First-principles data

Formula	Space group	Functional	Bulk modulus [GPa]
Zr6AlAs2	P-62m	GGA-PBEsol	127
hexagonal CoCu₂ intermetallic	P6̄m2	EAM (force field)	139
tetragonal ordered Hf₀.₂Ti₀.₈C	I4/mmm	GGA-PBEsol	259
HfTiPt3Ni3	Fmmm	MACE-MPA-0 (machine-learned potential)	220
orthorhombic CoPdZrSi₂ (cobalt palladium zirconium silicide)	F222	GGA-PBEsol	187
orthorhombic Ca₃Mg₂In₃ intermetallic	Immm	GGA-PBEsol	36
orthorhombic ordered Mg₂Si₀.₅Ge₀.₅O₄	Pmc2₁	rigid-ion Morse (force field)	117
orthorhombic Ti₃NbAl₆Pt₆ intermetallic	Pmm2	r²SCAN	172
WNi2	P6/mmm	AM05	281
tetragonal LaPdNiSb₂ (lanthanum palladium nickel antimonide)	P4/nmm	PET-OMat-S (machine-learned potential)	94
monoclinic Ti₃RhCo₂Ir₆ intermetallic	P2/m	r²SCAN	292
monoclinic zirconium digermanide	P2₁/m	SevenNet-l3i5 (machine-learned potential)	109
Ca4IrPt	C2/c	SevenNet-l3i5 (machine-learned potential)	42
cubic K₂LaO₆At	Fm3̄m	PET-MAD-S 1.6 (machine-learned potential)	98
rhombohedral Nb₃W₂Mo₂ intermetallic	R3̄m	PET-OMAD-S (machine-learned potential)	221
trigonal SrAg₂S₂ (strontium silver sulfide)	P3̄m1	GGA-PBEsol	66